Simulation summary

[PBEsol] AlNi6Zr (P4/mmm), at 16 GPa: lowest optical phonon at the zone centre (negative if imaginary) = 161.4 cm⁻¹
[PET-OMAD-S (machine-learned potential)] Na2K2SeTe (P4mm): lowest optical phonon at the zone centre (negative if imaginary) = 67.17 cm⁻¹, mean lattice thermal conductivity at 300 K = 0.944 W/(m K), lattice thermal conductivity across the c axis at 300 K = 1.053 W/(m K), lattice thermal conductivity along the c axis at 300 K = 0.726 W/(m K), mean lattice thermal conductivity at 300 K with a single isotope of each element = 0.946 W/(m K)
[PBEsol] TiNb2N3 (P63mc): lowest optical phonon at the zone centre (negative if imaginary) = 35.89 cm⁻¹
[r2SCAN] 2H-Si0.5Ge0.5, +2.4% shear strain between [11-20] and [0001]: lowest optical phonon at the zone centre (negative if imaginary) = 77.29 cm⁻¹
[PBEsol] GaZnNiLa (R3m): lowest optical phonon at the zone centre (negative if imaginary) = 93.82 cm⁻¹, resistivity from phonons at 300 K (in the basal plane) = 60.59 μΩ cm, resistivity from phonons at 300 K (along c) = 161.8 μΩ cm, electron-phonon coupling constant λ = 1.271, electrons' mean free path at 300 K = 2.433 nm
[PBEsol] ZnCd5Te6 (R3): lowest optical phonon at the zone centre (negative if imaginary) = 28.51 cm⁻¹
[r2SCAN] Cu3V (Fm-3m): lowest optical phonon at the zone centre (negative if imaginary) = 181.9 cm⁻¹
[HSE12s] Y3PdIn2 (P-3m1): lowest optical phonon at the zone centre (negative if imaginary) = -52.46 cm⁻¹
[MACE-MPA-0 (machine-learned potential)] RbK3S2 (P-4m2), on the lattice of CsK3S2: lowest optical phonon at the zone centre (negative if imaginary) = 46.82 cm⁻¹
[MACE-MPA-0 (machine-learned potential)] Zn3LaSi (P4mm): lowest optical phonon at the zone centre (negative if imaginary) = 57.07 cm⁻¹
[PET-OMAD-S (machine-learned potential)] BiIrTi (F-43m): lowest optical phonon at the zone centre (negative if imaginary) = 160.5 cm⁻¹, mean lattice thermal conductivity at 300 K = 9.670 W/(m K), mean lattice thermal conductivity at 300 K with a single isotope of each element = 9.742 W/(m K)
[PBEsol] ScLiSe2 (R3m): lowest optical phonon at the zone centre (negative if imaginary) = 99.68 cm⁻¹, mean electronic relative permittivity = 7.261, long-wavelength refractive index (mean over directions) = 2.695, birefringence (extraordinary less ordinary index) = -0.616
[PET-MAD-S 1.6 (machine-learned potential)] InCuBe2S4 (I-42m): lowest optical phonon at the zone centre (negative if imaginary) = 105.5 cm⁻¹
[HISS] CaPdSn (P4/nmm), on the lattice of CaNiSn: lowest optical phonon at the zone centre (negative if imaginary) = 59.12 cm⁻¹
[r2SCAN] GaNiPdTi (F-43m): lowest optical phonon at the zone centre (negative if imaginary) = 87.46 cm⁻¹
[GFN1-xTB (tight binding)] bulk Janus 3R-MoSSe (remark: doubtful: it relaxed to a cell whose proportions differ from the given one's by over 8%): lowest optical phonon at the zone centre (negative if imaginary) = 170.3 cm⁻¹